First-principles data

We ran r²SCAN on monoclinic VCa$_2$AsO$_7$ (Cm, No. 8) and found that its static permittivity is 8.
Experimentally, Mg2SiO4 (forsterite, Pnma) has a static permittivity of 6.22 (298 K, at 1 MHz). We ran r²SCAN on Mg2SiO4 (I-42d) and found that its static permittivity is 9.
When rhombohedral SnHfCd$_2$O$_6$ (R3, No. 146) (-1.5% (0001) biaxial strain) is calculated with r²SCAN, the static permittivity is 18.
When orthorhombic InPO$_4$ (C222$_1$, No. 20) is calculated with PBEsol, the static permittivity is 6.
When trigonal Ti$_2$Si$_3$C$_5$ (P3m1, No. 156) is calculated with PBEsol (remark: doubtful), the static permittivity is 18.
In the lab, ZnS (phase not stated) shows a static permittivity of 8.3 (bulk value). When wurtzite ZnS is calculated with PBEsol+U, the static permittivity is 8.
We ran PBEsol on K2CdSiSe4 (I-42m) and found that its static permittivity is 8.
When tetragonal Ga$_2$Se$_2$Te (I4$_1$md, No. 109) (uniaxial strain ε = -1% along [001]) is calculated with r²SCAN, the static permittivity is 9.